At the r2SCAN+rVV10 level, the band of the Si-O stretch of OH bonded to Si (mixed with the motion of the slab's own bonds; the lower in wavenumber of 2 such; one mode per cell) at the reacting site before the step O-H* + SiH2I2 → O-SiH2I* + HI on amorphous SiO2 with 4.1 OH/nm² (slab model with a cell area of 1.5 nm²) (remark: one small patch, and a learned potential made the glass) shows an average length of the stretching bonds of 1.633 Å and a bond-parallel Cartesian force constant k∥ between the two bonded atoms of 25.9 eV/Å².
At the r2SCAN+rVV10 level, the band of the symmetric C-H stretch of CH3 bonded to Si (3 modes per cell) at the reacting site after the step SiMe3(NMe2) → SiMe3* + NMe2* on bare Si(100), with buckled dimers (p(2×2)) (1.2 nm² cell) (remark: the product may have lower forms) shows an average length of the stretching bonds of 1.095 Å and a bond-parallel Cartesian force constant k∥ between the two bonded atoms of 29.8 eV/Å².
At the r2SCAN+rVV10 level, the band of the antisymmetric C-F stretch of CF bonded to C and two F (mixed with the skeletal bend at C bonded to C and three F; the lower in wavenumber of 2 such; one mode per cell) at the reacting site after the step OH* + CF3COOH → O2CCF3* + H2O on (-111) facet of monoclinic HfO2 hydroxylated to 2.3 terminal and 2.3 bridging OH sites per nm² (slab model with a cell area of 1.3 nm²) (remark: the product may have lower forms) shows an average length of the stretching bonds of 1.348 Å, a bond-parallel Cartesian force constant k∥ between the two bonded atoms of 23.7 eV/Å² and a contrib. of named motion to band of 73 %.
At the HSE06-D3(BJ) level, the band of the N-H stretch of hydrogen-bonded NH bonded to two Si (the higher in wavenumber of 2 such; one mode per cell) at the reacting site after the step N-H* + SiMe3Cl → N-SiMe2Cl* + CH4 on β-Si3N4(0001) with 6.0 NH2/nm² and 6.0 NH/nm² (slab model with a cell area of 1.5 nm²) (remark: the product may have lower forms) shows an average length of the stretching bonds of 1.022 Å.
According to rev-vdW-DF2, the band of the symmetric Si-C stretch of CH3 bonded to Si (mixed with the skeletal bend at Al bonded to six O; one mode per cell) at the reacting site after the step O-H* + SiMe3Cl → O-SiMe3* + HCl on OH-terminated α-Al2O3(0001) with 15.3 bridging OH nm⁻² (slab model with a cell area of 1.4 nm²) (remark: the product may have lower forms) has an average length of the stretching bonds of 1.894 Å.